{"formula": "the gas-phase ligand exchange RuCl4 + Al(C2H5)3 → Ru(C2H5)Cl3 + Al(C2H5)2Cl", "xc": "ωB97X-D3(BJ)", "distance between the newly bonded Al and Cl atoms in the second product [angstrom]": 2.11, "MBO(Al–Cl) for the new bond in the second product": 1.14, "Hirshfeld charge on Al in the second product [e]": 0.56}